{"compound": "hydroxylated (101) surface of α-cristobalite SiO2, 4.9 OH nm⁻², all single silanols", "system": "reaction O-H* + SiMe3(NMe2) → O-SiMe3* + HNMe2 (first ligand exchange), A = 1.63 nm² per surface cell", "method": "ωB97M-V//r2SCAN+rVV10", "remark": "not checked against measurements", "adsorption energy before reaction (negative if bound) [eV]": -0.98, "E_rxn (separated products vs. separated reactants) [eV]": -1.00, "E(adsorbed products) − E(separated reactants), before desorption [eV]": -1.75, "desorption energy E_des (gaseous product) [eV]": 0.76}
{"compound": "Si(111), with one H on each top Si atom", "system": "etch step (*Si)Si(OH)3 + H2O(g) → *SiH + Si(OH)4(g) (H2O breaking the last Si-Si back bond), 1.15 nm² cell", "method": "HSE06-D3(BJ)//r2SCAN+rVV10", "remark": "not checked against measurements; the reference surface relaxed to a lower form", "adsorption energy before reaction (negative if bound) [eV]": -0.46, "reaction energy at infinite separation of both reactants and products [eV]": -0.62, "energy of the adsorbed products relative to the separated reactants, before desorption [eV]": -0.94, "desorption energy of the product molecule [eV]": 0.32}